With DFT (PBEsol), we obtain for Ta2CO [P4/mmm] (remark: doubtful: the cell and its end members may not have kept one structure) a mixing energy relative to TaC and TaO in the Fm-3m structure of -50.67 meV per atom.
With TPSS, we obtain for Ta4C3O [Pm-3m] (remark: doubtful: it includes the strain energy of another functional's geometry) a mixing energy relative to TaC and TaO in the Fm-3m structure of -36.77 meV per atom.